According to HSE06-D3(BJ)//r2SCAN+rVV10, the reaction O-ZnCl* + Sb(SiMe3)3 → O-Zn(Sb(SiMe3)2)* + SiMe3Cl (ligand swap with a co-reactant; following O-H* + ZnCl2 → O-ZnCl* + HCl; the grafted Zn is bonded to one O and one OH of the surface) on α-cristobalite SiO2(101) with 4.9 single silanols per nm² (1.63 nm² cell) (remark: not checked against measurements; a lower path may exist) has an activation barrier (from the adsorbed state) of 1.54 eV, a transition-state energy (relative to the separated reactants) of -0.18 eV and a reverse barrier (from the adsorbed products) of 1.13 eV.